[rev-vdW-DF2] (110)-oriented indium monoantimonide surface, t_film = 11.5 Å: ionization potential = 4.67 eV; vs observed: ionisation energy 4.77 eV (single crystal, (110) face, photoelectric threshold)